Simulation summary

B2GP-PLYP-D3(BJ)//ωB97X-D3(BJ) run on gas-phase dissociation InMe3(thf) → InMe3 + THF, thf: tetrahydrofuran (remark: not checked against measurements) finished: BDE at 0 K = 0.63 eV
ωB97M-V//ωB97X-D3(BJ) run on vapor-phase elimination of atomic Cl from InCl2(OH2) to give InCl(OH2) (remark: not checked against measurements) finished: BDE at 0 K = 2.14 eV